Computed values

* the aqueous cleavage of the Ge-Ge bond of GeH(GeH3)(SiH3)-GeH3 (a cluster model of SiGe) by HF2⁻, 3 further explicit waters, etchant at 1 mol/L, direct path with no adduct: r2SCAN-D4/SMD//B3LYP-D4 (remark: this method missed its lab check; the change with temperature is unreliable; ωB97M-V's barriers for Ge and SiGe are far above those from measured etch rates) log10 of the Eyring rate per bond in s⁻¹ (80 °C, 1 mol/L of etchant) -10.5
* amorphous InGaZnO4 of low density (5.24 g/cm³), In atom (neighbours O at 2.15, 2.23, 2.25, 2.30 and 2.47 Å; H at 1.75 Å; nearest metal Zn at 2.96 Å; 1.75 Å from the defect) at interstitial H (charge -1; as H on metal; nearest metals In at 1.7 Å, Ga at 2.7 Å, Zn at 3.0 Å, Zn at 3.3 Å and Ga at 3.5 Å): HSE06 ΔSCF on r2SCAN geometries (remark: not checked against measurements; a learned potential made the glass; usually not the lowest form at this charge; without the cell's charged background, about 0.2 eV higher per unit of positive charge) core-level In 3d binding-energy shift (relative to its element's mean in the defect-free film) -0.16 eV
* transition state of the gas-phase ligand exchange MoH2Cp2 + AlH3 → MoH3Cp + AlH2Cp, singlet channel, step 1 out of 2: ωB97X-D3(BJ) magnitude of the imaginary frequency 441 cm-1, Mo-Al distance (additional bond between the two reactants) 3.14 Å, Mo-Al Mayer bond order (additional bond between the two reactants) 0.19, total Hirshfeld charge on the first reactant's atoms 0.27 e
* Ga1 N1, Ba replacing Ga, q = -1, defect density 1×10²⁰ cm⁻³, without phonon-carrier scattering: r2SCAN + T-matrix and Boltzmann transport (remark: this method missed its lab check on dopants that give free carriers) mean phonon-defect scattering rate from the mass change alone (1 THz) 0.046 ns⁻¹, mean phonon-defect scattering rate from the mass change alone (1.5 THz) 0.27 ns⁻¹, mean phonon-defect scattering rate from the mass change alone (2 THz) 1.1 ns⁻¹, mean phonon-defect scattering rate from the mass change alone (3 THz) 12 ns⁻¹, mean phonon-defect scattering rate from the mass change alone (4 THz) 71 ns⁻¹, mean phonon-defect scattering rate from the mass change alone (6 THz) 26 ns⁻¹
* gaseous SiH3(NEt2): PBE0-D3(BJ) dipole moment 1.19 D, HOMO energy -6.34 eV, calculated HOMO-LUMO gap 6.12 eV, zero-point energy 431.2 kJ/mol, standard entropy at 298 K 389 J/(mol K), harmonic wavenumber of the strongest infrared band 972 cm-1
* α-quartz SiO2, interstitial N, charge -1, atom: O with 1 N at 1.46 Å and 1 Si at 1.83 Å, part of the defect: HSE06 ΔSCF on r2SCAN geometries (remark: such values missed their lab check) core-level O 1s binding-energy shift (relative to the perfect crystal) -2.12 eV
* baddeleyite-type HfO2, complex formed by interstitial H and Sn replacing Hf, charge 0, spin 1/2, about C1 symmetry, nucleus: O with 3 Hf at 2.12 to 2.22 Å and 1 Sn at 2.34 Å, 2.34 Å from the atom with the most spin: HSE06 hybrid DFT (remark: this charge is never the stable one) isotropic ¹⁷O hyperfine coupling a -49.3 MHz, axial ¹⁷O hyperfine coupling b (A∥ = a + 2b) -8.18 MHz, quadrupole coupling eQVzz/h of ¹⁷O -0.73 MHz, field-gradient asymmetry η 0.78, net spin on the atom (in its Voronoi cell) 0.064 electrons, net s spin on the atom (in its PAW sphere) 0.006 electrons
* reaction [Au(H2O)2]⁺ + C3H3N2⁻ ⇌ [Au(C3H4N2)(OH)] + H2O in water, ligand, in any protonation state: imidazole: PBE0-D3(BJ)/SMD//B3LYP-D4 with 12 explicit outer waters (remark: the same calculation in ωB97M-V/SMD missed its lab check; the method's mean absolute error on like measurements is 2.2 log units) log10 of the binding constant at 25 °C 19.3
* gas-phase reaction BBr3(AsH3) → BBr3 + AsH3: ωB97M(2)//PBE0-D3(BJ) (remark: this method missed its lab check) bond dissociation enthalpy at 298 K 14.3 kJ/mol
* Mo(110), with half a layer of O in threefold hollows (2×1), Ta atom (bonded to 5 Cl, and to O of the surface) of intact adsorbed TaCl5, coverage 0.89 per nm²: RPBE ΔSCF on r2SCAN+rVV10 geometries (remark: its lab check passed, but had no case like this; its calibration, in a metal, may not carry over; at best metastable, as a reacted form is lower; less sure for a transition metal in a compound) core-level Ta 4f7/2 binding energy (from the Fermi level, calibrated to one measured line) 25.01 eV
* amorphous indium gallium zinc oxide with an atomic ratio of In:Ga:Zn = 1:3:2, hydroxyl's O at interstitial H (charge +1): HSE06 on r2SCAN geometries (remark: such values missed their lab check; a learned potential made the glass) size of the quadrupole coupling C_Q of ¹⁷O (mean over 21 sites) 5.74 MHz, size of the quadrupole coupling C_Q of ¹⁷O (lowest of 21 sites) 2.81 MHz, size of the quadrupole coupling C_Q of ¹⁷O (highest of 21 sites) 7.34 MHz, scatter (1σ) of the size of the quadrupole coupling C_Q of ¹⁷O (over 21 sites) 1.22 MHz, size of the quadrupole coupling C_Q of ¹⁷O (mean over the 4 sites where it's bonded to 1 In and 1 Ga) 6.20 MHz, size of the quadrupole coupling C_Q of ¹⁷O (mean over the 3 sites where it's bonded to 1 In, 1 Ga and 1 Zn) 5.82 MHz
* AlH2(acac) adsorbed on Al/Sc-terminated Al3Sc(111), acac: acetylacetonate: RPBE//rev-vdW-DF2 (remark: the same calculation in rev-vdW-DF2 missed its lab check) adsorption energy (negative if bound) 0.10 eV, formation energy (against Al(s), CH4(g), H2O(g) and H2(g)) 5.29 eV
* amorphous In-Ga oxide (In:Ga = 3:1), mean spectrum of 8 random O atoms, defect-free, quenched sample 3, 1 eV broadening, energy scale calibrated to ZnO's measured peak: r2SCAN with half a core hole (remark: such values missed their lab check; a learned potential made the glass) onset of the O K-edge absorption (where the cross-section reaches 0.25 Mb) 531.66 eV, centroid of the O K-edge absorption (over 528 to 548 eV) 538.44 eV, peak energy of the O K-edge absorption (1st of 2 peaks) 533.9 eV, peak energy of the O K-edge absorption (2nd of 2 peaks) 538.2 eV
* a-Al2O3 (7.2 OH/nm²), surface Al atom (bonded to 5 O, and to O of the adsorbate; 2.0 Å below the adsorbate-free surface's top heavy atom) beside intact adsorbed SiMe3(OH), surface coverage 0.90 nm⁻²: PBEsol ΔSCF on r2SCAN+rVV10 geometries (remark: its lab check passed, but had no case like this; one small patch, and a learned potential made the glass; the surface is metastable, as it has a lower form; its calibration, in a metal, may not carry over) core-level Al 2p3/2 binding energy (from the vacuum level of the adsorbate-free surface, calibrated to one measured line) 79.68 eV
* clean W(110), HfI4 adsorbed on a full inhibitor layer of butanethiol (bound by BuSH → C4H9* + S* + ½ H2; 2.7 per nm²), less one molecule per cell,, surface cell area 1.48 nm²: transition-state theory on optB88-vdW//r2SCAN+rVV10 (remark: not checked against measurements; with estimated vibrations) Arrhenius activation energy of molecular desorption (250 °C) 3.19 eV, log10 of the rate constant of molecular desorption in s⁻¹ (150 °C) -19.2, log10 of the rate constant of molecular desorption in s⁻¹ (250 °C) -11.9, log10 of the rate constant of molecular desorption in s⁻¹ (350 °C) -7.0
* the gas-phase dissociative ionization e⁻ + Mo(MeCp)(CO)(NO) → Mo(MeCp)(CO)⁺ + NO + 2 e⁻: ωB97M-V//ωB97X-D3(BJ) (remark: not checked against measurements; far from the other functionals) thermochemical threshold energy at 0 K 9.23 eV